First-principles data

## monoclinic TiTa intermetallic (P2₁/m)
r²SCAN results
states at the Fermi level per eV per atom of its element (Ti 3d): 1.07
states at the Fermi level per eV per atom of its element (Ta 5d): 0.84

## tetragonal GdRu₂P₂ (gadolinium ruthenium phosphide) (I4/mmm)
r²SCAN results
states at the Fermi level per eV per atom of its element (Gd 5d): 0.34
states at the Fermi level per eV per atom of its element (Gd 4f): 0.047
states at the Fermi level per eV per atom of its element (Ru 4d): 0.35
states at the Fermi level per eV per atom of its element (P 3p): 0.11

## monoclinic La₈CoZn₂ intermetallic (C2/m)
r²SCAN results
states at the Fermi level per eV per atom of its element (La 5d): 0.90
states at the Fermi level per eV per atom of its element (La 4f): 0.11
states at the Fermi level per eV per atom of its element (Co 3d): 0.43
states at the Fermi level per eV per atom of its element (Zn 3d): 0.017

## orthorhombic Sr₂Pd₅As₃ (strontium palladium arsenide) (Ibam)
r²SCAN results
states at the Fermi level per eV per atom of its element (Sr 4d): 0.41
states at the Fermi level per eV per atom of its element (Pd 4d): 0.46
states at the Fermi level per eV per atom of its element (As 4s): 0.041
states at the Fermi level per eV per atom of its element (As 4p): 0.69

## monoclinic Ba₃Sr₂Au₄ intermetallic (C2/m)
r²SCAN results
states at the Fermi level per eV per atom of its element (Ba 5d): 0.73
states at the Fermi level per eV per atom of its element (Sr 4d): 0.55
states at the Fermi level per eV per atom of its element (Au 5d): 0.021

## hexagonal Zr₃NiPtAuZn₃ (P6̄)
r²SCAN results
states at the Fermi level per eV per atom of its element (Zr 4d): 0.92
states at the Fermi level per eV per atom of its element (Ni 3d): 0.42
states at the Fermi level per eV per atom of its element (Pt 5d): 0.14
states at the Fermi level per eV per atom of its element (Au 5d): 0.070
states at the Fermi level per eV per atom of its element (Zn 3d): 0.009

## orthorhombic Mo₃Rh₂Ir₃ intermetallic (Immm)
r²SCAN results
states at the Fermi level per eV per atom of its element (Mo 4d): 0.82
states at the Fermi level per eV per atom of its element (Rh 4d): 0.51
states at the Fermi level per eV per atom of its element (Ir 5d): 0.49

## tetragonal Sc₄MgCu intermetallic (P4/mmm)
r²SCAN results
states at the Fermi level per eV per atom of its element (Sc 3d): 0.80
states at the Fermi level per eV per atom of its element (Cu 3d): 0.10

## tetragonal Pd₇Ge₂Sb (I4/mmm)
r²SCAN results
states at the Fermi level per eV per atom of its element (Pd 4d): 0.23
states at the Fermi level per eV per atom of its element (Ge 4s): 0.061
states at the Fermi level per eV per atom of its element (Ge 4p): 0.35
states at the Fermi level per eV per atom of its element (Sb 5s): 0.081
states at the Fermi level per eV per atom of its element (Sb 5p): 0.65

## orthorhombic Ti₃Ir₂Si₃ (titanium iridium silicide) (Cmcm)
r²SCAN results
states at the Fermi level per eV per atom of its element (Ti 3d): 1.11
states at the Fermi level per eV per atom of its element (Ir 5d): 0.40
states at the Fermi level per eV per atom of its element (Si 3p): 0.12

## hexagonal Sc₂NbZn₆ intermetallic (P6/mmm)
r²SCAN results
states at the Fermi level per eV per atom of its element (Sc 3d): 1.13
states at the Fermi level per eV per atom of its element (Nb 4d): 0.98
states at the Fermi level per eV per atom of its element (Zn 3d): 0.018

## tetragonal SrCu₂Zn₉ intermetallic (I4₁/amd)
r²SCAN results
states at the Fermi level per eV per atom of its element (Sr 4d): 0.89
states at the Fermi level per eV per atom of its element (Cu 3d): 0.072
states at the Fermi level per eV per atom of its element (Zn 3d): 0.007